formula	symmetry	case	functional	remark	result
InGeGaTe₃	Fmm2, No. 42	-	HISS	-	calculated band gap 0.0 eV
Sr₄Sb₂O (100)	I4mm, No. 107	thickness t = 9.9 Å	DFT-r2SCAN	-	ionization energy 2.8 eV
TaRhCu4	F-43m	Pt substituting for Rh, 1 in 4	r²SCAN+rVV10	-	density of states within about 0.4 eV of the Fermi level 0.397 states/eV per atom
ZrTiCu intermetallic	P4/nmm, No. 129	(100) face, thickness t = 4.6 Å	DFT (LDA)	doubtful: it includes the strain energy of another functional's geometry	surface energy 2.2 J/m2
MgLa2HfO6	P21/c	N substituting for O (site 1 of 3), 1 in 24	DFT-PBEsol	-	substitution energy 5.5 eV
CrIr intermetallic	Pmma, No. 51	-	vdW-DF-cx	-	density of states within about 0.2 eV of the Fermi level 0.838 states/eV per atom
CaHgI2	R-3m	-	DFT-PBEsol	doubtful: it relaxed to a cell whose proportions differ from the given one's by over 8%	elastic Debye temperature 95.91 K
SrMgZnGe2	F222	-	DFT-HSE06	-	calculated band gap 0.0 eV
lanthanum iron cobalt boride (LaFeCoB₂)	I-4m2, No. 119	(100) face, thickness t = 5.4 Å	r²SCAN+rVV10	-	work function 3.9 eV
ScInAl intermetallic	P-6m2, No. 187	neutral In on the Al site, pure-element reservoirs, 36-atom supercell	DFT-PBEsol	-	formation energy 0.2 eV
Ru₂CoAl₃ intermetallic	I4/mmm, No. 139	-	DFT-PBEsol	-	bulk modulus 209 GPa
SrMoNiP2	I-4m2	(100) surface, 7.8 Å film	HISS	-	calculated band gap 0.0 eV